First-principles data

crystal  symmetry  functional  result
Cr3Al2B2  Cmmm  r2SCAN  net spin moment 0.00 μB per atom
InTl2NaBr6  #148  r2SCAN+rVV10  EFG tensor eigenvalue V_zz for In 0.56 ×10²¹ V/m²; In quadrupolar asymmetry parameter η_Q 0.00; magnitude of C_Q(In) 10.4 MHz; highest zero-field quadrupole resonance frequency of the In nuclei 1.73 MHz; EFG tensor eigenvalue V_zz for Br 22.8 ×10²¹ V/m²; Br quadrupolar asymmetry parameter η_Q 0.00